{"compound": "Rb2NaScBr6", "space_group": "I4/m, #87", "method": "GAM", "theoretical largest Eg near the Fermi energy [eV]": 3.075, "theoretical HOMO-LUMO energy gap ΔEHL [eV]": 3.075}
{"compound": "AuAg4In", "space_group": "P3m1, #156", "system": "(11-20) facet, 4.4 Å film", "method": "HSE", "remark": "doubtful", "work function φ [eV]": 4.49}